Simulation summary

## hexagonal diamond Si, +2.4% uniaxial strain along [0001], other dimensions held
LDA results
electron effective mass: 0.27 mₑ
experiment: unstrained Si (phase not stated): electron mass 0.19 m_e (lowest value of the anisotropic mass)

## ordered PtGe0.375Si0.625 in #6, +1% biaxial strain in the (001) plane
SevenNet-l3i5 (machine-learned potential) results
volume: 16 Å³/atom

## K3TeF in #221, -1.2% biaxial strain in the (001) plane
PBE+D3 results
remark: doubtful
volume: 28 Å³/atom

## Cd3Zn5S8 in P3m1, +1% uniaxial strain along [1-100]
r²SCAN results
average lateral strain: -0.314 %